Simulation summary

| Compound | Symmetry | Functional | Energy of mixing from CsAlH2 and CsGaH2 in the Cmcm structure [meV/atom] |
|---|---|---|---|
| monoclinic AlCs₂GaH₄ | #6 | HSE06 | -4.670 |